* zirconium molybdate (ZrMo2O8) in C2/m, Mo 3d5/2 photoelectron line: HSE06 binding energy with respect to the top of the valence band 228.33 eV
* gamma-manganese dioxide in C2/m, Mn 2p3/2 photoelectron line: HSE06 binding energy with respect to the top of the valence band 639.70 eV
* La(CN2)F in Cmcm, C 1s photoelectron line: HSE06 binding energy with respect to the top of the valence band 284.57 eV
* BaAgSeF in P4/nmm, Ba 3d5/2 core level: HSE06 binding energy with respect to the top of the valence band 775.42 eV